r2SCAN+rVV10 run on K8Li6Be6GeF30 (space group P3) (remark: without LO-TO splitting) finished: highest phonon wavenumber at q = 0 (without LO–TO splitting) = 909 cm-1
DFT-LDA run on MoRhSi (space group Pnma) finished: absorption length at 30.4 nm (TDDFT) = 9.3 nm, absorption length at 58.4 nm (TDDFT) = 7.2 nm, 30.4 nm reflectivity calculated with time-dependent DFT = 1.88 %, 58.4 nm reflectivity calculated with time-dependent DFT = 27.4 %
r2SCAN+rVV10 run on BaNaP (space group P63/mmc, hexagonal) finished: theoretical density = 3.77 g/cm3, E_hull (compound itself excluded from the hull) = 53 meV atom⁻¹, cohesive energy Ec = 3.25 eV/atom
PBEsol, quasi-harmonic to first order run on HgPd3Se2Tl (space group R-3m, rhombohedral) finished: mean linear thermal expansivity at 300 K calculated with the PBEsol functional = 16.4 10⁻⁶/K, PBEsol mean coefficient of linear thermal expansion (CLTE) between 300 and 1000 K = 16.9 10⁻⁶/K, Grüneisen γ (PBEsol, 300 K) = 1.83
HSE06 hybrid DFT run on GeHRbSi (space group Pmn21, orthorhombic) finished: calculated Eg = 1.65 eV
r2SCAN+rVV10, from the optical spectrum run on CaN3ScTa (space group P3m1, trigonal) finished: plasma frequency ωp of the free electrons = 4.01 eV
DFT (PBE) run on AlCsGe2Te6 (space group P1, triclinic) finished: atomic volume = 38.2 Å3/atom
r2SCAN meta-GGA run on Co2Ge2Hf (space group I4/mmm, tetragonal) finished: heat of formation = -0.33 eV/atom
DFT (PBEsol) run on Li2CuAl2 (space group I41/amd) finished: atomic volume = 15.7 Å3/atom
r2SCAN meta-GGA run on NbS4Tl3 (space group I-43m, cubic) finished: electron effective mass for density of states calculations = 6.64 m_0, lightest principal electron mass = 1.92 m_0, m*e along the heaviest axis = 1.92 m_0, energy of the next band above the CBM at the same k-point, relative to the CBM = 0.10 eV, DOS effective mass md* for holes = 3.69 m_0, effective hole mass mh* along the direction of smallest mass = 1.00 m_0
r2SCAN meta-GGA run on NiPtCuGa (space group P4/nmm) finished: atomic volume = 12.6 Å3/atom
r2SCAN meta-GGA run on Ba3F4MgTe2 (space group I-4m2, tetragonal) finished: calculated Eg = 2.82 eV
r2SCAN meta-GGA run on Ba3Mg26P6 (space group P4/mmm, tetragonal) finished: theoretical density = 2.51 g/cm3, E_hull (compound itself excluded from the hull) = 62 meV atom⁻¹, cohesive energy Ec = 2.45 eV/atom, electronic density of states at the Fermi level N(EF) = 0.31 per eV per atom
the Bethe-Salpeter equation (on r2SCAN's bands) run on cesium magnesium chloride (space group P63/mmc, hexagonal), gap: G0W0 finished: Eb^BSE (lowest singlet exciton) = 0.853 eV, first bright exciton energy above S1 = 241 meV, offset above S1 of the lowest singlet exciton that is not optically dark = 241 meV, total oscillator strength density of the lowest-lying bright exciton = 9.01 per nm³, oscillator strength of the first bright exciton along its strongest polarization direction = 13.5 per nm³, singlet–triplet energy gap ΔEST = 175.4 meV
r2SCAN meta-GGA run on monoclinic chromium(II) sulfide finished: site magnetic moment (max.) = 3.31 μB, saturation magnetization = 0.00 T, ferromagnetic stabilization energy relative to the lowest competing magnetic order = -104 meV per magnetic atom [measured: ordered moment 3.4 μB (for Cr, 77 K)]
r2SCAN+rVV10 run on ZrTeSe (space group P-3m1) finished: net magnetization = 0.00 μB/atom
r2SCAN meta-GGA run on Li2UMo2O10 (space group P-1) finished: theoretical density = 4.40 g/cm3, E_hull (compound itself excluded from the hull) = -2 meV atom⁻¹, cohesive energy Ec = 5.73 eV/atom
r2SCAN, quasi-harmonic to first order run on CaCd3Ge4P8 (space group P-4, tetragonal) finished: r2SCAN-calculated average linear thermal expansivity at T = 300 K = 4.0 10⁻⁶/K, linear thermal expansivity α averaged from 300 K to 1000 K using the r2SCAN meta-GGA = 4.8 10⁻⁶/K, r2SCAN-calculated mean Grüneisen constant at 300 K = 0.51, thermal pressure coefficient αK_T at 300 K calculated with r²SCAN = 0.81 MPa/K, axial thermal expansivity along a at T = 300 K from r²SCAN = 10.2 10⁻⁶/K, αb (300 K, r2SCAN) = 10.2 10⁻⁶/K
r2SCAN meta-GGA run on LiPdZnIn (space group F-43m) finished: ρ(300 K) for 8 nm × 8 nm wire from r2SCAN = 17.3 μΩ-cm
BEEF-vdW run on Tl3CuO2 (space group C2/c) finished: theoretical density = 7.96 g/cm3
r2SCAN+rVV10 run on potassium difluoroiodate (space group P21, monoclinic) finished: theoretical density = 3.93 g/cm3, E_hull (compound itself excluded from the hull) = 11 meV atom⁻¹, cohesive energy Ec = 3.23 eV/atom
r2SCAN meta-GGA run on Au2LaSi2 (space group I4/mmm, tetragonal) finished: heat of formation = -0.69 eV/atom
r2SCAN meta-GGA run on YAl2Si2 (space group P-3m1), element: Al finished: avg. screening shift (Al 2p3/2) = 0.08 eV
r2SCAN+rVV10 run on Cu2K2SnTe4 (space group Fmm2, orthorhombic) finished: theoretical density = 5.33 g/cm3, E_hull (compound itself excluded from the hull) = 21 meV atom⁻¹, cohesive energy Ec = 3.18 eV/atom